r2SCAN meta-GGA predicts that LaPd6ThS8 (space group Pm-3) has a theoretical density of 6.82 g/cc, a formation energy with respect to competing phases of -15 meV per atom, a cohesive energy (E_coh) of 4.76 eV atom⁻¹ and a DOS at EF of 0.23 per eV per atom.

r2SCAN meta-GGA predicts that Cs4Li4Cu2Ga2Se5S3 (space group C2) has a theoretical density of 4.36 g/cc, a formation energy with respect to competing phases of 30 meV per atom and a cohesive energy (E_coh) of 3.39 eV atom⁻¹.

r2SCAN+rVV10 predicts that Ag2GeSe2S (space group #36) has a theoretical density of 5.54 g/cc, a formation energy with respect to competing phases of 31 meV per atom and a cohesive energy (E_coh) of 3.37 eV atom⁻¹.

r2SCAN meta-GGA predicts that LaHfSb (space group #139) has a theoretical density of 8.70 g/cc, a formation energy with respect to competing phases of 191 meV per atom, a cohesive energy (E_coh) of 5.11 eV atom⁻¹ and a DOS at EF of 0.76 per eV per atom.

r2SCAN+rVV10 gives CsSc9In8Hf3Se24 (space group R-3m) a theoretical density of 5.20 g/cc, a formation energy with respect to competing phases of 43 meV per atom and a cohesive energy (E_coh) of 4.66 eV atom⁻¹.

r2SCAN meta-GGA predicts that Ge2ClF3 (space group P213) has a theoretical density of 3.67 g/cc, a formation energy with respect to competing phases of 36 meV per atom and a cohesive energy (E_coh) of 3.78 eV atom⁻¹.

HSEsol predicts that LiNiSb (space group #216) has a theoretical density of 6.43 g/cc and a formation energy with respect to competing phases of 132 meV per atom.

GGA-PBEsol gives AgNbO3 (space group #161) a theoretical density of 6.87 g/cc and a formation energy with respect to competing phases of 38 meV per atom. When AgNbO3 (phase not stated) is measured, the density is 6.8 g/cm³ (theoretical (X-ray) density).

r2SCAN+rVV10 predicts that trirutile Al2TeO6 has a theoretical density of 5.36 g/cc, a formation energy with respect to competing phases of -131 meV per atom and a cohesive energy (E_coh) of 5.46 eV atom⁻¹.

r2SCAN+U gives BeNiP2O7 (space group #5) a theoretical density of 3.76 g/cc and a formation energy with respect to competing phases of 153 meV per atom.

r2SCAN+rVV10 predicts that GaNb7S16 (space group #1) (treated as non-magnetic) has a theoretical density of 4.26 g/cc, a cohesive energy (E_coh) of 5.22 eV atom⁻¹ and a DOS at EF of 0.389 per eV per atom.

r2SCAN meta-GGA gives NiCuZn2 (space group P4/mmm) a theoretical density of 8.73 g/cc, a formation energy with respect to competing phases of 9 meV per atom, a cohesive energy (E_coh) of 3.03 eV atom⁻¹ and a DOS at EF of 0.40 per eV per atom.

HSE06 hybrid DFT gives Ga3Al5O12 (space group C2/m) a theoretical density of 4.64 g/cc and a formation energy with respect to competing phases of 15 meV per atom.

r2SCAN0 gives Sr16Zr7SbO32 (space group #2) a theoretical density of 5.20 g/cc.

r2SCAN+rVV10 predicts that HgCd3TeS3 (space group Cm) has a theoretical density of 5.79 g/cc, a formation energy with respect to competing phases of 67 meV per atom and a cohesive energy (E_coh) of 2.62 eV atom⁻¹.

r2SCAN meta-GGA predicts that BeZn2Si3As6 (space group #43) has a theoretical density of 4.53 g/cc, a formation energy with respect to competing phases of 8 meV per atom and a cohesive energy (E_coh) of 3.44 eV atom⁻¹.

r2SCAN meta-GGA predicts that LaNiSi2 (space group Cmcm) has a theoretical density of 5.85 g/cc, a formation energy with respect to competing phases of -25 meV per atom, a cohesive energy (E_coh) of 5.31 eV atom⁻¹ and a DOS at EF of 0.41 per eV per atom.

r2SCAN meta-GGA predicts that BaNb7O9 (space group #123) has a theoretical density of 7.04 g/cc, a formation energy with respect to competing phases of -3 meV per atom, a cohesive energy (E_coh) of 6.79 eV atom⁻¹ and a DOS at EF of 0.21 per eV per atom.

GGA-PBEsol gives SrCu2Si2 (space group #139) a theoretical density of 5.35 g/cc and a DOS at EF of 0.32 per eV per atom.

r2SCAN meta-GGA predicts that Na3PtAu2Sn3 (space group #189) has a theoretical density of 8.52 g/cc, a formation energy with respect to competing phases of -7 meV per atom, a cohesive energy (E_coh) of 3.26 eV atom⁻¹ and a DOS at EF of 0.32 per eV per atom.

r2SCAN meta-GGA gives CuZn7SnGe7N15 (space group #1) (treated as non-magnetic) a theoretical density of 6.19 g/cc and a cohesive energy (E_coh) of 3.97 eV atom⁻¹.

r2SCAN meta-GGA gives CsInO2 (space group #33) a theoretical density of 5.42 g/cc, a formation energy with respect to competing phases of 9 meV per atom and a cohesive energy (E_coh) of 3.86 eV atom⁻¹.

r2SCAN meta-GGA predicts that Ga3F8 (space group #15) has a theoretical density of 4.54 g/cc, a formation energy with respect to competing phases of 26 meV per atom and a cohesive energy (E_coh) of 4.16 eV atom⁻¹.

r2SCAN meta-GGA predicts that Cs4SnSe4 (space group #218) (treated as non-magnetic) has a theoretical density of 4.10 g/cc and a cohesive energy (E_coh) of 3.04 eV atom⁻¹.